Calculated properties

With r2SCAN meta-GGA, we obtain for a crystalline Ti3TaC4 gate electrode on HfO2, with 7 O/nm² at the interface (remark: a learned potential made the glass; this method failed its lab check) an EWF of 3.761 eV.
Calculations on c-BN (110) with an Y3Au2 overlayer with r2SCAN meta-GGA yield an interface energy E_int of 2.55 J m-2.
Calculations on ScAl3N4 (010) on top of TiAl (101) with r²SCAN+rVV10 (remark: an idealized interface; this method failed its lab check) yield an inverse interface capacitance 1/Ci (ions frozen) of -0.8 m²/F and an additional equivalent oxide thickness (EOT) with clamped ions of -0.3 Å.
Calculations on ZrC on N-terminated diamond(001) with r²SCAN with HSE06 band edges (remark: this method failed its lab check) yield an n-SBH of 3.30 eV and a p-SBH of 2.00 eV.
With r²SCAN+rVV10, we obtain for the MoB (110)–Os (0001) interface an interfacial cleavage energy of 4.59 J m-2, a work of adhesion (lesser of the work of separation and twice the metal surface energy) of 4.59 J m-2, a Young contact angle θY of 75 deg and an equilibrium interfacial distance d0 of 1.74 Å.
Calculations on largely disordered La on amorphous HfSiO4 with r²SCAN with HSE06 band edges (remark: a learned potential made the glass; doubtful) yield a p-SBH of 5.12 eV.
With r2SCAN meta-GGA, we obtain for an a-SiO2/largely crystalline HfO2 stack with a dipole layer of 75% Li/25% Ba oxide (remark: a learned potential made the glass) a ΔVT of -1.077 V, a thickness gain of 1.465 Å and a per-cation energy referenced to the corresponding crystalline oxide of -0.984 eV.
With r2SCAN meta-GGA, we obtain for a crystalline Ti gate electrode on Al2O3, with 2 O/nm² at the interface (remark: a learned potential made the glass; this method failed its lab check) an EWF of 3.683 eV.
With r2SCAN meta-GGA, we obtain for NbS on 6H-SiC(0001) an interface energy E_int of 1.54 J m-2.
With r2SCAN meta-GGA, we obtain for Pt in place of Ni at the interface of NiGe(212) on Ge(001) (0.78×10¹⁴ per cm²) (remark: the Fermi level reaches a band edge; an idealized interface; this method failed its lab check) a dopant-induced shift of the electron Schottky barrier of -0.01 eV.
Calculations on 3C-SiC (100) with a ZrTe3 overlayer with r2SCAN meta-GGA yield an interface energy E_int of 1.41 J m-2.
Calculations on Fm-3m SrSe(100) on Fd-3m Lu2Ti2O7(100) with r²SCAN+rVV10 with HSE06 band edges yield a valence band step from Lu2Ti2O7 to SrSe of 1.44 eV and a conduction band step from Lu2Ti2O7 to SrSe of 0.11 eV.
Calculations on R-3m GeSb2Te4(0001) on Pna21 CdP2(100) with r²SCAN+rVV10 yield a work of separation (WoS) of 0.40 J m-2, a smallest cross-interface atomic separation of 2.95 Å and an interface dipole of -0.12 eV.
Calculations on AlN (0001) with a ScPd overlayer with r²SCAN with HSE06 band edges (remark: this method failed its lab check) yield an n-SBH of 2.71 eV and a p-SBH of 2.90 eV.
With HSE06 + spin-orbit coupling, we obtain for the MgxZn1−xO (x = 0.1875)/ZnO interface, strained to Mg0.1875Zn0.8125O (10−10) a conduction band step from Mg0.1875Zn0.8125O to ZnO of -0.231 eV, a theoretical Eg(Mg0.1875Zn0.8125O) of 2.846 eV and a theoretical Eg(ZnO) of 2.472 eV.
With r²SCAN+rVV10 with HSE06 band edges, we obtain for the Au (100)/Cu2CdSnS4 (001) interface (remark: this method failed a lab check: a barrier's change between two metals on one substrate) an n-SBH of 0.22 eV and a p-SBH of 0.85 eV.